Q: What does r2SCAN+rVV10 give for AlNb4Te8 (space group R3m)?
A: The net spin moment is 0.08 μ_B/atom.

Task: estimate the r2SCAN+U result for magnesium cobalt oxide (Mg2CoO4) (space group No. 227).
Answer: net spin moment 0.00 μ_B/atom

Task: estimate the r²SCAN result for ordered Ba0.5Sr0.25Ca0.25 (space group No. 47).
Answer: net spin moment 0.05 μ_B/atom

Q: What does r2SCAN+U give for potassium iron oxide (K2FeO3) (space group No. 15)?
A: The net spin moment is 0.00 μ_B/atom.

Task: estimate the r²SCAN result for K2Li2PuS4 (space group C2/m).
Answer: net spin moment 0.00 μ_B/atom

Task: estimate the r²SCAN result for the Y-Fe-Ga compound Y2FeGa3 (space group No. 194).
Answer: net spin moment 0.00 μ_B/atom

Q: What does r2SCAN+U give for thallium cobalt technetium oxide (TlCoTc2O8) (space group No. 12)?
A: The net spin moment is 0.17 μ_B/atom.

Task: estimate the r²SCAN result for the Hf-Mn-Ir compound Hf4MnIr3 (space group No. 139).
Answer: net spin moment 0.00 μ_B/atom